Calculated properties

dissociation step *CCHC → *CHC + *C on the (111) facet of Ir | rev-vdW-DF2 (remark: not checked against measurements) | reaction energy E_rxn, non-interacting separate adsorbates 0.10 eV
the reaction CHCHC* → CHC* + CH* on Al/Sc-terminated Al3Sc(111) | r2SCAN+rVV10//rev-vdW-DF2 (remark: not checked against measurements) | reaction energy E_rxn, non-interacting separate adsorbates 0.40 eV
CH3CH* + O* → CH3C* + OH* on Mo(321) | rev-vdW-DF2 (remark: not checked against measurements) | reaction energy E_rxn, non-interacting separate adsorbates -0.01 eV
*Al(CH3)2Cl2 → *Al(CH3)Cl2 + *CH3 on the Al-terminated (100) facet of RuAl | r2SCAN+rVV10//rev-vdW-DF2 (remark: this method puts whole depositions too far uphill) | reaction energy E_rxn, non-interacting separate adsorbates 0.00 eV
non-crystalline HfO2, reaction Hf-O + HCl → Hf-Cl + H-O of one molecule with one Hf-O bond, on average for 3 bonds taken as representative | PBE0-D3(BJ) on r2SCAN+rVV10 geometries (remark: the same calculation in r2SCAN+rVV10 missed its lab check on reaction energies; a learned potential made the glass; the search is unsure in glasses with a metal; many such bonds gave no path; at some sites the attacked bond doesn't fully break; at some sites it includes a lasting rearrangement of the glass) | energy change on reaction, starting from the free gas and the gas-free glass (negative when favoured) 1.55 eV
the reaction SiClN(C(CH3)(NCH3))(CH3)* → SiN(C(CH3)(NCH3))(CH3)* + Cl* on Si-terminated MnP-type RhSi(011) (axes b < a < c) | rev-vdW-DF2 (remark: not checked against measurements) | reaction energy E_rxn, non-interacting separate adsorbates -0.03 eV
α-cristobalite SiO2(101) surface with a single-silanol density of 4.9 nm⁻², reaction O-H* + O-Hf(NEtMe)3* → (O)2Hf(NEtMe)2* + HNEtMe (later ligand exchange; following O-H* + Hf(NEtMe)4 → O-Hf(NEtMe)3* + HNEtMe; the grafted Hf is bonded to one O and one OH of the surface), 1.63 nm² surface cell | HSE06-D3(BJ)//r2SCAN+rVV10 (remark: not checked against measurements) | reaction energy including product desorption -0.18 eV | energy change of reaction to the separated products at the most favorable site identified -0.35 eV | ΔEr to the adsorbed product state, prior to desorption -0.40 eV | energy needed to release the adsorbed product into the gas phase 0.21 eV
bare TiN(100), reaction SiMe3Cl → SiMe3* + Cl* (dissociative adsorption), 1.16 nm² cell | RPBE//r2SCAN+rVV10 (remark: not checked against measurements) | ΔE_rxn from the separated reactants to the product 0.45 eV | reaction energy for the lowest-energy site found, from separated reactants to product 0.35 eV
Br atom transfer from adsorbed SiBr2 to the Si-terminated Mo3Si(110) surface, leaving SiBr* | optB88-vdW//rev-vdW-DF2 (remark: not checked against measurements) | reaction energy E_rxn, non-interacting separate adsorbates -0.05 eV
splitting of surface-bound CH2NH2 into surface-bound CHNH2 and one hydrogen adatom on the molybdenum/silicon-terminated (110) face of tetragonal MoSi2 | r2SCAN+rVV10//rev-vdW-DF2 (remark: not checked against measurements) | reaction energy E_rxn, non-interacting separate adsorbates 0.13 eV
the reaction Ta(NH2)F4* → TaF4* + NH2* on N-terminated ε-TaN(10-11) | rev-vdW-DF2 (remark: this method puts whole depositions too far uphill) | reaction energy E_rxn, non-interacting separate adsorbates -0.71 eV
loss of one H atom from adsorbed CH3CH to the Co/Si-terminated CoSi2(110) surface, leaving CH3C* and H* | r2SCAN+rVV10//rev-vdW-DF2 (remark: not checked against measurements) | reaction energy E_rxn, non-interacting separate adsorbates 0.20 eV